- HKN$_{3}$ (#1): HSE lowest Γ-point optical vibrational wavenumber 30 cm-1, highest Γ-point phonon frequency including LO–TO splitting 3577 cm-1
- Ir$_{2}$Ni$_{2}$Rh (#12): r²SCAN lowest Γ-point optical vibrational wavenumber 151 cm-1, highest zone-centre vibrational wavenumber excluding the longitudinal-optical (LO) shift 240 cm-1
- MnO$_{5}$Ti$_{2}$ (#15): r²SCAN lowest Γ-point optical vibrational wavenumber 127 cm-1
- HMoO$_{2}$ (#160): r2SCAN+U lowest Γ-point optical vibrational wavenumber 422 cm-1
- Ag$_{4}$Cd$_{7}$La (#88): GGA-PBEsol lowest Γ-point optical vibrational wavenumber 30 cm-1, highest zone-centre vibrational wavenumber excluding the longitudinal-optical (LO) shift 174 cm-1, vibrational frequency of lanthanum moving in phase with its own copies 72 cm-1
- AlFe$_{5}$S$_{8}$ (#216): r²SCAN lowest Γ-point optical vibrational wavenumber 102 cm-1, highest zone-centre vibrational wavenumber excluding the longitudinal-optical (LO) shift 426 cm-1
- Cr$_{4}$GeO$_{18}$Ti$_{5}$ (#1): r2SCAN+U lowest Γ-point optical vibrational wavenumber 142 cm-1
- GdO$_{6}$RbTi$_{2}$ (#36): r²SCAN lowest Γ-point optical vibrational wavenumber 84 cm-1
- Fe$_{2}$O$_{4}$Sr (#62): r2SCAN+U lowest Γ-point optical vibrational wavenumber 84 cm-1
- CrO$_{5}$W (#85): r2SCAN+U lowest Γ-point optical vibrational wavenumber 56 cm-1
- Nb6V3O11 (P-3m1): r2SCAN+U lowest Γ-point optical vibrational wavenumber 146 cm-1
- GeInPSi (#31): r2SCAN+rVV10 lowest Γ-point optical vibrational wavenumber 54 cm-1, highest Γ-point phonon frequency including LO–TO splitting 476 cm-1, Pekar factor 1/ε$_{∞}$ − 1/ε_0 0.0098
- CuO$_{3}$Sr$_{2}$ (#71): r2SCAN+U lowest Γ-point optical vibrational wavenumber 119 cm-1
- LiPSr (#194): r2SCAN+rVV10 lowest Γ-point optical vibrational wavenumber 95 cm-1, highest Γ-point phonon frequency including LO–TO splitting 452 cm-1, average frequency of the IR-active modes 149 cm-1
- GdMoO$_{6}$Ti (#19): r2SCAN+U lowest Γ-point optical vibrational wavenumber 67 cm-1
- Gd$_{5}$O$_{12}$Sc$_{3}$ (#14): r²SCAN lowest Γ-point optical vibrational wavenumber -31 cm-1
- CdO$_{3}$V (#2): r2SCAN+U lowest Γ-point optical vibrational wavenumber 107 cm-1
- Cu$_{3}$GeNa$_{6}$O$_{12}$Ti$_{2}$ (#2): r2SCAN+U lowest Γ-point optical vibrational wavenumber 138 cm-1
- O$_{6}$TaTiV (#102): r²SCAN lowest Γ-point optical vibrational wavenumber 44 cm-1
- Fe$_{2}$GdNaO$_{12}$Ti$_{4}$ (#105): r2SCAN+U lowest Γ-point optical vibrational wavenumber 71 cm-1
- Na2SnGeI3Br3 (P21/m): r2SCAN+rVV10 lowest Γ-point optical vibrational wavenumber -29 cm-1, highest Γ-point phonon frequency including LO–TO splitting 216 cm-1